First-principles data

Crystal & Space group & System & Theory & Remark & Result & expt. \\
\hline
ZnZr$_5$Sb$_3$ & P6$_3$/mcm & Li$_\text{Zn}$ defect, 1 out of 4 & PBEsol & - & substitution energy E$_{sub}$ 1.13 eV & - \\
Cu$_2$CaO$_3$ & Pmmn & La$_\text{Ca}$ defect, 1 out of 8 & r2SCAN & - & a 4.091 Å; b-axis lattice constant 10.22 Å; c lattice constant 3.543 Å; average of the 6 shortest interatomic distances from the doping site 2.452 Å; change in average atomic volume 1.587 % & - \\
InSc$_2$YN$_4$ & C2/m & Vac$_\text{N}$ (q = 0) defect (next to 1 In, 4 Sc and 1 Y), 32 atoms per supercell & HSE06 & - & calculated max. energy gap near E$_F$ 1.440 eV; calculated E$_{LUMO}$ − E$_{HOMO}$ 0.000 eV & - \\
SnNbK$_2$O$_6$ & Fm$\bar{3}$m & vanadium dopant on a niobium site, 1 out of 4 & PBEsol & - & substitution energy E$_{sub}$ 2.15 eV & - \\
Li$_2$B$_2$S$_5$ & Cmcm & Si$_\text{B}$ defect, 1 out of 8 & PET-OMat-S (machine-learned potential) & - & substitution energy E$_{sub}$ 0.57 eV & - \\
quaternary Heusler CoFeCrGe (110) surface & - & 4.0 Å thick & PBEsol & doubtful & density of states N(E) averaged over approximately E$_F$ ± 0.2 eV 1.138 states/eV per atom; electron spin polarization in an energy window around E$_F$ 46.49 %; maximum site-projected spin moment 2.201 μB & - \\
Ti$_4$Hf$_3$N$_7$ & I4mm & C$_\text{N}$ defect (site 1 of 7), dopant: C, 14.3% & WC & - & density of states N(E) averaged over approximately E$_F$ ± 0.4 eV 0.341 states/eV per atom & - \\
CaMgP2Se6 & R3 & sheet, 1 layer & MGGAC & - & hole effective mass m$_h$* harmonically averaged over directions 0.992 m_e & - \\
W$_2$Zr$_2$C$_3$ & R$\bar{3}$m & - & HSE06 & doubtful: it includes the strain energy of another functional's geometry & ΔE$_f$ -0.56 eV per atom & - \\
GaZnIrTi (110) surface & F$\bar{4}$3m & 6.5 Å thick & MS-PBEl & doubtful: it includes the strain energy of another functional's geometry & surface energy 1.59 J/m^2 & - \\
BaLaFeO4 & I4mm & (100) surface, 3.8 Å film & HISS & doubtful: this k-mesh is coarse for a metal & IP 5.97 eV & - \\
HgCd$_3$Se$_2$Te$_2$ & Amm2 & As$_\text{Te}$ defect, 1 out of 8 & LDA & doubtful: it includes the strain energy of another functional's geometry & substitution energy E$_{sub}$ 1.24 eV & - \\
Sc5HfZn6 & Cmmm & (010) surface, 14.0 Å film & r2SCAN & - & surface energy 1.48 J/m^2 & - \\
Au$_2$Pd$_3$Ca & P6/mmm & La$_\text{Ca}$ defect, 1 out of 6 & r2SCAN+SOC & doubtful: it includes the strain energy of another functional's geometry & substitution energy E$_{sub}$ -1.21 eV & - \\
Na2AgCl3 & I4/mmm & (001) surface, 8.3 Å film & AM05 & - & surface energy 0.13 J/m^2 & - \\
zinc diphosphide (100) surface & Pna2$_1$ & 4.6 Å thick & HISS & - & electron affinity 3.07 eV & - \\
SnInAu$_5$Co & Pm & - & PET-OMat-S (machine-learned potential) & doubtful: the cell and its end members may not have kept one structure & E$_{mix}$ (ref. CoAu$_5$In$_2$ and CoAu$_5$Sn$_2$, both Pm) 9.845 meV per atom & - \\
orthorhombic calcium zirconium oxide & - & Ta$_\text{Ca}$ defect, 1 out of 8 & HSE06 & - & calculated max. energy gap near E$_F$ 3.649 eV; calculated E$_{LUMO}$ − E$_{HOMO}$ 1.589 eV; total magnetization of the cell 1 μB; maximum site-projected spin moment 0.416 μB & - \\
Ni$_2$ZrSi (10$\bar{1}$0) surface & P6$_3$/mmc & 3.4 Å thick & r2SCAN & - & density of states N(E) averaged over approximately E$_F$ ± 0.2 eV 0.691 states/eV per atom & - \\
Ag$_3$Pt$_2$ & R$\bar{3}$m & Cd$_\text{Ag}$ defect (next to 6 Ag and 6 Pt), 1 out of 21 & PBEsol & - & density of states N(E) averaged over approximately E$_F$ ± 0.4 eV 0.387 states/eV per atom & - \\
Bi$_3$Yb$_4$ & I$\bar{4}$3d & - & r2SCAN & - & a 9.494 Å & a = 9.572 Å \\
D024 TiPd3 & P63/mmc & As substituting for Ti (site 2 of 2), 1 in 12 & PBEsol & - & density of states N(E) averaged over approximately E$_F$ ± 0.4 eV 0.419 states/eV per atom & - \\
HfTaSe4 & P-3m1 & - & r2SCAN+D3(BJ) & - & density of states N(E) averaged over approximately E$_F$ ± 0.4 eV 0.333 states/eV per atom & - \\
SnNi$_2$Y$_2$ & - & thin film exposing the (010) face, ~11 Å thick, outermost Ni replaced by Pd & r2SCAN & - & vacuum work function 3.78 eV & - \\